Computed values

In2GaN2Sb in Imm2
functional: r2SCAN
lowest optical phonon at the zone centre (negative if imaginary): 71.29 cm⁻¹